Computed values

PBEsol predicts that tungsten atoms randomly occupying ruthenium lattice sites in Ru (P63/mmc) (concentration of 6.2 per 100 host sites) has a shortest distance from W to the nearest W of 2.71 Å, a shortest distance from W to the nearest Ru of 2.59 Å and a shortest distance from Ru to the nearest Ru of 2.60 Å.